Within r2SCANh, Au₃InC₆N₆ (P3̄1m, No. 162) is found to have a mean atomic volume of 20.0 Å³/atom.

Within r²SCAN, Mn₅Y₃O₁₂ (Pm, No. 6) (remark: the magnetic order is undecided) is found to have a total magnetic moment per atom of 0.20 μB/atom.

InAuCs₂Cl₆ (I4/mmm, No. 139) was studied in r2SCAN+rVV10, where its formation enthalpy equals -1.61 eV/atom.

Within G₀W₀@r2SCAN, Mn₃Cd₂O₈ (C2/m, No. 12) is found to have a smallest same-spin direct gap from G0W0 on top of r²SCAN of 3.02 eV, a CBM exchange splitting ΔEex (G₀W₀/r²SCAN) of 0.04 eV, a QP gap Eg from r2SCAN-based G0W0 of 2.85 eV and a VBM spin splitting from G0W0 with an r2SCAN starting point of 0.63 eV.